formula; system; theory; result
Mg:ZrO₂ in the antipolar Pbca phase, 3.12 cation% Mg, with compensating V_O on 1.56% of O sites; in-plane cell vectors of the polar phase's (111) plane scaled by -1% biaxial strain, own orientation of lowest energy, one special quasi-random Zr₃₁MgO₆₃ cell; r²SCAN+rVV10; "average Bader charge of Mg 1.77 e; average Bader charge of Zr 2.69 e; average Bader charge of O -1.35 e"
antipolar orthorhombic (Pbca) Hf0.5Zr0.5O2 with Mg on 6.25% of the cation sites and compensating vacancies on 3.12% of the O sites; stress-free, one quasi-random Hf15Zr15Mg2O62 cell; r²SCAN+rVV10; "average Bader charge of Mg 1.77 e; average Bader charge of Hf 2.72 e; average Bader charge of Zr 2.68 e; average Bader charge of O -1.36 e"
polar orthorhombic (Pca21) HfO2 with Mg on 3.12% of the cation sites and compensating vacancies on 1.56% of the O sites; (111) film at +1% biaxial strain, one quasi-random Hf31MgO63 cell; r²SCAN+rVV10; "average Bader charge of Mg 1.77 e; average Bader charge of Hf 2.73 e; average Bader charge of O -1.37 e"
antipolar orthorhombic (Pbca) HfO2 with Mg on 6.25% of the cation sites and compensating vacancies on 3.12% of the O sites; stress-free, one quasi-random Hf30Mg2O62 cell; r²SCAN+rVV10; "average Bader charge of Mg 1.77 e; average Bader charge of Hf 2.72 e; average Bader charge of O -1.37 e"
P21/c Hf₀.₅Zr₀.₅O₂ with 3.12% of the cations replaced by Mg and 3.12% by W; zero external stress, random alloy modelled by one Hf₁₅Zr₁₅MgWO₆₄ SQS; r²SCAN+rVV10; "average Bader charge of Mg 1.78 e; average Bader charge of Hf 2.72 e; average Bader charge of Zr 2.68 e; average Bader charge of W 3.14 e; average Bader charge of O -1.34 e"
a random zinc-blende Zn0.667Mg0.333Se alloy; -; r2SCAN meta-GGA; "average Bader charge of Mg 1.65 e; average Bader charge of Zn 0.84 e; average Bader charge of Se -1.11 e"
Mg-doped polar orthorhombic Hf₀.₅Zr₀.₅O₂ (Pca2₁) with Mg on 3.12% of cation sites and charge-compensating vacancies on 1.56% of O sites; (001) film, +3% epitaxial strain, one Zr₁₆Hf₁₅MgO₆₃ SQS supercell; r²SCAN+rVV10; "average Bader charge of Mg 1.76 e; average Bader charge of Hf 2.73 e; average Bader charge of Zr 2.69 e; average Bader charge of O -1.36 e"
Mg-substituted m-phase HfO₂ (P21/c) with a Mg cation fraction of 6.25% and a compensating O-vacancy fraction of 3.12%; in-plane cell vectors of the polar phase's (111) plane scaled by +2% biaxial strain, own orientation of lowest energy, one special quasi-random Hf₃₀Mg₂O₆₂ cell; r²SCAN+rVV10; "average Bader charge of Mg 1.77 e; average Bader charge of Hf 2.71 e; average Bader charge of O -1.37 e"
wurtzite-type ZnO with magnesium substituted on 66.7% of the cation sites; (0001) film, -3% epitaxial strain, one Mg₃₂Zn₁₆O₄₈ SQS supercell; r²SCAN+rVV10; "average Bader charge of Mg 1.73 e; average Bader charge of Zn 1.26 e; average Bader charge of O -1.57 e"
monoclinic (P21/c) Hf0.5Zr0.5O2 with Mg on 6.25% of the cation sites and compensating vacancies on 3.12% of the O sites; clamped to the polar phase's (111) plane at +2% biaxial strain, in its own lowest orientation, one quasi-random Hf15Zr15Mg2O62 cell; r²SCAN+rVV10; "average Bader charge of Mg 1.77 e; average Bader charge of Hf 2.71 e; average Bader charge of Zr 2.68 e; average Bader charge of O -1.36 e"